r²SCAN+U run on rhombohedral Sr3InCrO6 (R-3c), 300 K finished: κ_ph = 5.6 W/(m K), isotope-pure lattice thermal conductivity (LTC) = 5.6 W/(m K), lattice thermal conductivity at a grain size of 100 nm = 3.9 W/(m K), thermal diffusivity α (lattice only) = 2.3 mm²/s, volumetric heat capacity at constant volume = 2.49 MJ/(m³ K), anharmonic phonon line width in % of frequency (heat-capacity-weighted average) = 1.9
r²SCAN run on rhombohedral K2SrNb6Cl18 (R-3), 300 K finished: lattice thermal conductivity along the a axis = 0.71 W/(m K), lattice thermal conductivity κ_l in the b direction = 0.71 W/(m K), lattice thermal conductivity along the c axis = 0.70 W/(m K)
r²SCAN run on Rb2Al2Sb2O7 (P-3m1), at 300 K finished: κ_ph = 3.0 W/(m K), isotope-pure lattice thermal conductivity (LTC) = 3.1 W/(m K), lattice thermal conductivity at a grain size of 100 nm = 2.4 W/(m K), thermal diffusivity α (lattice only) = 1.7 mm²/s, volumetric heat capacity at constant volume = 1.75 MJ/(m³ K), anharmonic phonon line width in % of frequency (heat-capacity-weighted average) = 2.6
r²SCAN+rVV10 run on BiInSeS2 (P21/m), at 300 K finished: lattice thermal conductivity along the a axis = 0.89 W/(m K), lattice thermal conductivity κ_l in the b direction = 1.5 W/(m K), lattice thermal conductivity along the c axis = 1.0 W/(m K)
r²SCAN run on La4Ti3O12 (R-3), at 300 K finished: κ_ph = 2.8 W/(m K), isotope-pure lattice thermal conductivity (LTC) = 2.8 W/(m K), lattice thermal conductivity at a grain size of 100 nm = 2.3 W/(m K), thermal diffusivity α (lattice only) = 1.0 mm²/s, volumetric heat capacity at constant volume = 2.68 MJ/(m³ K), anharmonic phonon line width in % of frequency (heat-capacity-weighted average) = 3.3
r²SCAN run on AgMnSnSe4 (Imma), at 300 K (remark: metallic, and in good metals electrons carry most of the heat; the lattice part leaves out scattering by electrons, so may be too high) finished: lattice thermal conductivity along the a axis = 1.6 W/(m K), lattice thermal conductivity κ_l in the b direction = 2.1 W/(m K), lattice thermal conductivity along the c axis = 1.6 W/(m K)
r²SCAN run on monoclinic WO3 (P21/c), 600 K finished: lattice thermal conductivity along the a axis = 5.7 W/(m K), lattice thermal conductivity κ_l in the b direction = 4.4 W/(m K), lattice thermal conductivity along the c axis = 3.3 W/(m K)
r²SCAN run on trigonal MgRuIrO6 (P-31c), 600 K (remark: metallic, and in good metals electrons carry most of the heat; the lattice part leaves out scattering by electrons, so may be too high) finished: κ_ph = 8.3 W/(m K), isotope-pure lattice thermal conductivity (LTC) = 8.4 W/(m K), lattice thermal conductivity at a grain size of 100 nm = 5.4 W/(m K), thermal diffusivity α (lattice only) = 2.2 mm²/s, volumetric heat capacity at constant volume = 3.76 MJ/(m³ K), anharmonic phonon line width in % of frequency (heat-capacity-weighted average) = 2.1